DFT results

MoSbBi in I4/mmm / DFT (LDA) / formation energy 0.09 eV/atom
NaAsTe2 in R-3m / PET-OMat-S (machine-learned potential) / formation energy -0.35 eV/atom
ZrPtSSe3 in P3m1 / rVV10 / formation energy -0.93 eV/atom
YSeO in Cmce / DFT-PBEsol / formation energy -2.61 eV/atom